* Ti6Nb4CoPd (I4/mmm), +1.5% biaxial strain in the (110) plane: r²SCAN (remark: doubtful) ΔE vs. the undeformed cell 2.096 meV per atom
* Ag₂Al₂Se₃S (C2, No. 5): GGA-PBEsol (remark: doubtful) orientationally averaged electronic relative permittivity ε_r,∞ 7.061, static refractive index n(0) averaged over directions 2.657
* paramontroseite VO₂ (Pnma, No. 62), applied [001]–[100] shear of +5.4%: HSE (remark: doubtful) calculated band-gap energy 1.2 eV [experimental value: unstrained VO2 (P21/c): band gap 0.7 eV (300 K)]
* B11 TiAg (P4/nmm), +2.4% uniaxial strain along [110], other dimensions held: HSE frequency of the lowest Γ-point optical mode (negative values denote imaginary frequencies) 82.60 1/cm
* Ba2AlIn3Se4Te4 (Pm): WC (remark: doubtful: it includes the strain energy of another functional's geometry) mixing energy relative to BaAl₂Se₂Te₂ and BaIn₂Se₂Te₂ in the Cccm structure 4.379 meV per atom
* Mg-Ti-Zn-Ga compound MgTiZnGa (Pmmm, No. 47): HSEsol frequency of the lowest Γ-point optical mode (negative values denote imaginary frequencies) 136.0 1/cm
* Cd₄SnSe₅ (cadmium tin selenide) (I4/mmm, No. 139), uniaxially strained by +2% along [110]: GGA-PBEsol (remark: without LO-TO splitting) maximum zone-center phonon frequency (no LO-TO splitting) 167 1/cm
* Sr₂AuO₂F (R3̄m, No. 166): GGA-PBEsol (remark: without LO-TO splitting) maximum zone-center phonon frequency (no LO-TO splitting) 603 1/cm
* NaLuSb₂O₆ (R3, No. 146): r²SCAN (remark: doubtful: two programs disagree under PBEsol) optical anisotropy Δn (n_e − n_o) -0.020
* Pt-Zn-Al compound PtZn₂Al (P4/mmm, No. 123): r²SCAN density of states N(E) averaged over approximately E_F ± 0.4 eV 0.242 states/eV per atom
* YMoGe (yttrium molybdenum germanide) (P4/nmm, No. 129), fixed YTaGe cell: GGA-PBEsol (remark: without LO-TO splitting) maximum zone-center phonon frequency (no LO-TO splitting) 238 1/cm
* MgHgSn₂As₃P (P1, No. 1): GGA-PBEsol G_VRH 23.22 GPa, polycrystalline Young's modulus (Hill) 61.03 GPa, highest Γ-point phonon frequency of the simulation cell 340.9 1/cm, mixing energy relative to MgHgSn₂As₄ and MgHgSn₂P₄ in the I4̄ structure 1.244 meV per atom, Poisson's ratio (Hill) 0.314, v_L (polycrystal) 3.942 km s⁻¹